MS-B86bl run on Sc4AgCu2Ga (R-3m), Pd substituting for Ag, 1 in 4 finished: density of states within about 0.4 eV of the Fermi level = 0.703 states/eV per atom
HISS run on trigonal UCu2As2 (P-3m1) finished: density of states within about 0.4 eV of the Fermi level = 0.097 states/eV per atom, spin polarisation near the Fermi level = 83.12 %, largest spin moment on one atom = 1.895 μB
TPSS run on rhombohedral Mg3Ag2Al7 (R-3m), point defect Al_{Ag}⁰, 48-atom supercell finished: density of states within about 0.4 eV of the Fermi level = 0.350 states/eV per atom
HSE run on orthorhombic molybdenum diphosphide (Cmc2_1), point defect Ni_{Mo}, 1 of 12 replaced finished: density of states within about 0.4 eV of the Fermi level = 0.157 states/eV per atom
HSE run on SrCa5Mg4 (P4/mmm), Zr substituting for Ca (site 2 of 3), 1 in 20 finished: density of states within about 0.4 eV of the Fermi level = 0.764 states/eV per atom
DFT-LDA run on tetragonal CuGaAl (P4/nmm), point defect Cu_{Al}⁰, 24-atom supercell finished: density of states within about 0.4 eV of the Fermi level = 0.309 states/eV per atom
rev-vdW-DF2 run on Mg3Y2Cu2 (Cmmm) finished: density of states within about 0.4 eV of the Fermi level = 0.686 states/eV per atom
DFT-LDA run on orthorhombic CaZn2AlSn (F222) (remark: doubtful) finished: density of states within about 0.4 eV of the Fermi level = 0.253 states/eV per atom